We ran PBEsol on a manganese-for-molybdenum substitution (next to 4 Mo and 4 Nb) in intermetallic TaNb$_2$Mo$_3$ (#65) (sublattice concentration 1/12) and found that its energy of substitution is 0.47 eV.
We ran BEEF-vdW on a scandium-for-yttrium substitution in intermetallic MgYCu$_2$ (#225) (sublattice concentration 1/8) (remark: doubtful: it includes the strain energy of another functional's geometry) and found that its energy of substitution is 0.08 eV.
We ran r2SCAN+D3(BJ) on Au substituting for Al in rhombohedral BiAlO3 (R3c) (1 in 8) and found that its energy of substitution is 10.65 eV.
When a gold-for-nickel substitution in intermetallic NiAgCu$_2$ (#123) (sublattice concentration 1/8) is calculated with AM05 (remark: doubtful: it includes the strain energy of another functional's geometry), the energy of substitution is -0.20 eV.
When a bismuth-for-germanium substitution in ThFe$_2$Ge$_2$ (thorium iron germanide) (#139) (sublattice concentration 1/10) is calculated with OFR2 (remark: doubtful: it includes the strain energy of another functional's geometry), the energy of substitution is 1.92 eV.
When a calcium-for-magnesium substitution in chalcopyrite MgSiP$_2$ (#122) (sublattice concentration 1/10) is calculated with PET-MAD-S 1.6 (machine-learned potential), the energy of substitution is -0.36 eV.
When Ru substituting for Rh (site 2 of 3) in Sr2MgRh4As3 (C222) (1 in 12) is calculated with MACE-MPA-0 (machine-learned potential), the energy of substitution is 0.34 eV.
We ran r2SCAN+SOC on an aluminum-for-palladium substitution (4-fold site) in Pd$_2$Si (palladium silicide) (#157) (sublattice concentration 1/18) (remark: doubtful: it includes the strain energy of another functional's geometry) and found that its energy of substitution is 1.24 eV.
We ran TM on a phosphorus-for-arsenic substitution (site 3 of 3) in Ca$_2$NbNi$_3$As$_4$ (calcium niobium nickel arsenide) (#21) (sublattice concentration 1/12) (remark: doubtful: it includes the strain energy of another functional's geometry) and found that its energy of substitution is -0.34 eV.
We ran PBEsol on W substituting for Hf in ScHfPd4Ga2 (P-6m2) (1 in 4) and found that its energy of substitution is 3.13 eV.
We ran HSE06 on an arsenic-for-cadmium substitution in CdIn$_2$O$_4$ (cadmium indium oxide) (#141) (sublattice concentration 1/4) (remark: doubtful: the cell isn't fully relaxed) and found that its energy of substitution is 2.67 eV.
When Zr substituting for La in LaRuPdSi2 (I-4m2) (1 in 9) is calculated with HSE06, the energy of substitution is 0.80 eV.